Calculated properties

## sapphire (Al2O3), substitutional Na on the Al site, charge -1, spin 1/2, about C1 symmetry, nucleus: Al with 6 O at 1.78 to 2.03 Å, 1.96 Å from the atom with the most spin
r2SCAN on HSE06 geometries results
remark: the sign means little, as η is near 1
quadrupole coupling constant C_Q(²⁷Al): 4.18 MHz

## aluminum nitride AlN, defect pair of substitutional Sc on the Al site and substitutional Zr on the Al site, charge 0, spin 1/2, about C1 symmetry, nucleus: Al with 4 N at 1.84 to 1.91 Å, 5.35 Å from the atom with the most spin
PBEsol on HSE06 geometries results
quadrupole coupling constant C_Q(²⁷Al): 2.94 MHz
integrated spin magnetization in the atom's Voronoi volume: 0.005 electrons

## ordered Hf0.5Zr0.5O2 [Pc, monoclinic], defect pair of substitutional Al on the Zr site and substitutional Si on the Hf site, polar orthorhombic phase, Hf and Zr in alternate (001) planes, charge 0, spin 1/2, about C1 symmetry, nucleus: Al with 6 O at 1.91 to 2.12 Å, part of the defect, 4.34 Å from the atom with the most spin
DD-PBE0 on HSE06 geometries results
remark: a lower, rearranged state exists
quadrupole coupling constant C_Q(²⁷Al): 3.28 MHz
integrated spin magnetization in the atom's Voronoi volume: 0.000 electrons

## rutile GeO2 [P42/mnm], Al on Ge's site next to Ga on Ge's site, charge -1, spin 1/2, about Cs symmetry, nucleus: Al with 6 O at 1.84 to 1.98 Å, part of the defect, 1.98 Å from the atom with the most spin
PBEsol on HSE06 geometries results
quadrupole coupling constant C_Q(²⁷Al): -3.50 MHz
integrated spin magnetization in the atom's Voronoi volume: -0.005 electrons

## gallium nitride GaN, defect pair of substitutional Al on the Ga site and a F interstitial, charge 0, spin 1/2, about Cs symmetry, nucleus: Al with 1 F at 1.72 Å and 3 N at 1.87 to 1.88 Å, part of the defect, 3.11 Å from the atom with the most spin
PBEsol on HSE06 geometries results
remark: this charge is never the stable one
quadrupole coupling constant C_Q(²⁷Al): 17.3 MHz
integrated spin magnetization in the atom's Voronoi volume: 0.000 electrons